First-principles data

H-covered InP(001)-2×2, neutral Bi atom on P's site, one H on each dimer, 1.39 nm² cell
functional: rev-vdW-DF2//r²SCAN+rVV10
remark: r2SCAN+rVV10 missed its lab check
segregation energy from the ninth atomic layer to the top atomic layer (a covered site) (negative if favourable): -0.05 eV
segregation energy from the ninth atomic layer to the top atomic layer (a threefold site next to one anion) (negative if favourable): -1.14 eV
segregation energy from the ninth atomic layer to the third atomic layer (negative if favourable): -0.57 eV
segregation energy from the ninth atomic layer to the fifth atomic layer (negative if favourable): -0.06 eV
segregation energy from the ninth atomic layer to the seventh atomic layer (negative if favourable): -0.11 eV

H-covered InP(001), 2×2 reconstructed, neutral C atom on P's site, one H on each dimer, 1.39 nm² cell
functional: r²SCAN+rVV10
remark: this method missed its lab check; a carrier lies partly on the slab's underside
segregation energy from the ninth atomic layer to the top atomic layer (a covered site) (negative if favourable): -0.91 eV
segregation energy from the ninth atomic layer to the top atomic layer (a threefold site next to one anion) (negative if favourable): -0.32 eV
segregation energy from the ninth atomic layer to the third atomic layer (negative if favourable): -0.35 eV
segregation energy from the ninth atomic layer to the fifth atomic layer (negative if favourable): -0.09 eV
segregation energy from the ninth atomic layer to the seventh atomic layer (negative if favourable): -0.10 eV

H-covered InP(001), 2×2 reconstructed, neutral Si atom on P's site, one H on each dimer, 1.39 nm² cell
functional: HSE06-D3(BJ)//r²SCAN+rVV10
remark: r2SCAN+rVV10 missed its lab check; its electronic state is in doubt
segregation energy from the ninth atomic layer to the top atomic layer (a covered site) (negative if favourable): -1.06 eV
segregation energy from the ninth atomic layer to the top atomic layer (a threefold site next to one anion) (negative if favourable): -1.02 eV
segregation energy from the ninth atomic layer to the third atomic layer (negative if favourable): -0.68 eV
segregation energy from the ninth atomic layer to the fifth atomic layer (negative if favourable): -0.07 eV
segregation energy from the ninth atomic layer to the seventh atomic layer (negative if favourable): -0.08 eV